Within optB86b-vdW on r2SCAN geometries, beryllium interstitial migration in TaB2 [P6/mmm] (remark: not checked against measurements) is found to have a migration energy for three-dimensional diffusion of 2.10 eV, a formation energy of the highest transition state for Be migration, referenced to bulk Be of 6.77 eV, a ΔE (true interstitial − most stable form, on a host atom's site) of 1.52 eV and an Em for the direct interstitial mechanism, solute never residing on a host site of 0.58 eV. Rhodium interstitial migration in MoSi2 [I4/mmm] was studied in PBEsol on r2SCAN geometries (remark: not checked against measurements), where its activation energy for migration within the (001) plane equals 3.05 eV and its upper bound on the migration barrier for three-dimensional diffusion equals 3.55 eV. Within DFT (PBEsol), diffusion of the interstitial B along the (103)[010] symmetric tilt grain boundary in C11b WSi2 (remark: not checked against measurements) is found to have a migration energy barrier in the [010] direction of 2.89 eV, a migration energy barrier in the [-301] direction of 3.12 eV, a lowest activation energy for migration along the boundary minus that in the bulk of 1.35 eV and a migration barrier in the easiest direction minus the bulk's, plus the segregation energy of -0.16 eV. Lanthanum diffusion by exchange with a vacancy in Au [Fm-3m] (substituting for Au, as a complex with a vacant Au site) was studied in optB86b-vdW on r2SCAN geometries (remark: not checked against measurements), where its migration energy for three-dimensional diffusion equals 0.40 eV, its maximum saddle-point energy of the dopant-moving jumps, with the lowest dopant–vacancy pair as zero equals 0.19 eV and its solute–vacancy binding energy (positive = attractive) equals 0.34 eV. diffusion of the pair of substitutional Sn and a vacancy on Si sites along the (113) twin boundary in C54 TiSi2 (cell setting with a < b < c) was studied in DFT (PBEsol) (remark: not checked against measurements), where its migration energy barrier in the [1-10] direction equals 1.80 eV, its Em (in-plane, ⊥ [1-10]) equals 2.69 eV, its lowest activation energy for migration along the boundary minus that in the bulk equals 0.87 eV and its migration barrier in the easiest direction minus the bulk's, plus the segregation energy equals -1.81 eV. Within RPBE on r2SCAN geometries, beryllium diffusion by exchange with a vacancy in ScAl3 [Pm-3m] (substituting for Al, as a complex with a vacant Al site) (remark: not checked against measurements; activation energies built on it missed their lab check) is found to have a migration energy for three-dimensional diffusion of 0.97 eV and a maximum saddle-point energy of the dopant-moving jumps, with the lowest dopant–vacancy pair as zero of 0.91 eV. diffusion of the pair of substitutional P and a vacancy on Si sites along the Σ11 (113)[1-10] symmetric tilt grain boundary in fluorite NiSi2 was studied in DFT (PBEsol) (remark: not checked against measurements), where its migration energy barrier in the [1-10] direction equals 1.42 eV, its migration energy barrier in the [33-2] direction equals 2.30 eV, its lowest activation energy for migration along the boundary minus that in the bulk equals 0.10 eV and its migration barrier in the easiest direction minus the bulk's, plus the segregation energy equals -0.75 eV. Yttrium diffusion by exchange with a vacancy in MoC [P-6m2] (substituting for Mo, as a complex with a vacant Mo site) was studied in RPBE on r2SCAN geometries (remark: not checked against measurements; activation energies built on it missed their lab check), where its activation energy for migration within the (001) plane equals 3.47 eV, its upper bound on the migration barrier for three-dimensional diffusion equals 3.52 eV and its maximum saddle-point energy of the dopant-moving jumps, with the lowest dopant–vacancy pair as zero equals 1.20 eV.